Li2TaNbO6 in R3, +3.6% uniaxial strain along [0001], other dimensions held by DFT-PBEsol → reciprocal of the direction-averaged inverse hole effective mass 1.766 m₀, total energy per atom referenced to zero strain 9.578 meV atom⁻¹, tension-positive uniaxial stress 8.573 GPa
Au2BiSbSe4 in Cc, on the lattice of Au2BiSbS4 by PBE+D4 → reciprocal of the direction-averaged inverse hole effective mass 0.725 m₀
rhombohedral germanium(II) telluride, +0.8% biaxial strain in the (11-20) plane by WC → reciprocal of the direction-averaged inverse hole effective mass 0.136 m₀ [experiment: GeTe (R3m): hole mass 0.3 m_e (2e+20 carriers per cm³, density-of-states)]
tetragonal BaTiO3 in P4mm, -4.5% uniaxial strain along [001] by DFT-PBEsol (remark: doubtful) → reciprocal of the direction-averaged inverse hole effective mass 1.136 m₀
NaLiTaNbSe6 in R3 by DFT-PBEsol → reciprocal of the direction-averaged inverse hole effective mass 0.387 m₀
AgLiTa2O6 in Cmmm by DFT (LDA) → reciprocal of the direction-averaged inverse hole effective mass 0.872 m₀
SnGeSiN4 in Pm, +1% uniaxial strain along [100], other dimensions held by DFT-PBEsol (remark: doubtful) → reciprocal of the direction-averaged inverse hole effective mass 2.872 m₀
calcium zinc oxide Ca5ZnO6 in P-6m2 by PBE+D3 → reciprocal of the direction-averaged inverse hole effective mass 3.568 m₀